| Formula | Case | Theory | Remark | Spin-up minus spin-down s-electron count in the atomic PAW sphere [electrons] | on-site p spin magnetisation within the PAW radius [electrons] | d-projected spin population within the atomic PAW sphere [electrons] |
|---|---|---|---|---|---|---|
| low-density non-crystalline InGaZnO₄ (mass density 5.24 g/cm³) | In atom (neighbours O at 2.11, 2.13, 2.14, 2.17, 2.24 and 2.26 Å; nearest metal In at 2.98 Å; 3.39 Å from the defect) at interstitial H (charge 0; as H on metal; nearest metals Zn at 1.7 Å, Zn at 2.3 Å, Zn at 2.9 Å, Ga at 3.1 Å and In at 3.4 Å) | r2SCAN | a learned potential made the glass; this form is never the stable one in HSE06 | -0.001 | -0.001 | 0.000 |